First-principles data

r2SCAN + transition-state theory with a kT/h prefactor gives a regular Si-O bond near the SiO2/4H-SiC(11-20) interface (0.2 Å into the 4H-SiC from interface 1, total charge 0, reaction: Si-O + H2O → Si-OH + H-O) (remark: one path at one site in one model; may include a change elsewhere in the stack; not checked against measurements) a log10 of the zero-point-energy-corrected forward reaction frequency in Hz (s⁻¹) at 125 °C of -30.9 and a log10 of the zero-point-energy-corrected forward reaction frequency in Hz (s⁻¹) at 400 °C of -12.8. HISS + transition-state theory with a kT/h prefactor gives a Si dangling bond (backed by two O and one Si) near the interface of SiO2 on Si(111) (1.4 Å into the amorphous SiO2 from interface 1, total charge 0, reaction: Si-H + H′2 → Si-H′ + HH′) (remark: one path at one site in one model; the same calculation in HSE06 missed its lab check) a log10 of the zero-point-energy-corrected forward reaction frequency in Hz (s⁻¹) at 125 °C of -14.9, a log10 of the zero-point-energy-corrected forward reaction frequency in Hz (s⁻¹) at 400 °C of -3.3, a common logarithm of the zero-point-corrected back-reaction rate in s⁻¹ at 125 °C of -15.0 and a common logarithm of the zero-point-corrected back-reaction rate in s⁻¹ at 400 °C of -3.3. r2SCAN+rVV10 + transition-state theory with a kT/h prefactor predicts that a regular Hf–O bond near the interface of orthorhombic-phase Hf0.5Zr0.5O2(100) on amorphous SiO2 (0.2 Å into the orthorhombic Hf0.5Zr0.5O2 from interface 1, total charge 0, reaction: among the atoms of Hf-O + HF, a step that breaks Zr-O, Hf-O, Hf-O, Hf-O, Si-O and F-H and forms Zr-O, Hf-O, Hf-O, Si-F and O-H) (remark: one path at one site in one model; a more direct path may be much lower; an end point may not be fully relaxed; not checked against measurements) has a log10 of the zero-point-energy-corrected forward reaction frequency in Hz (s⁻¹) at 125 °C of -5.0 and a log10 of the zero-point-energy-corrected forward reaction frequency in Hz (s⁻¹) at 400 °C of 2.5. r2SCAN + transition-state theory with a kT/h prefactor predicts that a Si dangling bond (backed by two Si and one Ge, a model of the Pb1 centre) near the interface of SiO2 on strained Si0.5Ge0.5(001), lattice-matched in-plane to Si (1.0 Å into the Si0.5Ge0.5 from interface 1, total charge 0, reaction: Si• + NH3 → Si-NH2 + H) (remark: one path at one site in one model; the bonds that change differ from those named; the released atom ends up bonded, not free; not checked against measurements) has a log10 of the zero-point-energy-corrected forward reaction frequency in Hz (s⁻¹) at 125 °C of -5.8 and a log10 of the zero-point-energy-corrected forward reaction frequency in Hz (s⁻¹) at 400 °C of 2.1.